Simulation summary

compound, symmetry, theory, density ρ [g/cm3], atomization energy per atom [eV/atom]
orthorhombic MgInAlS4, Imma, r²SCAN+rVV10, 3.46, 4.13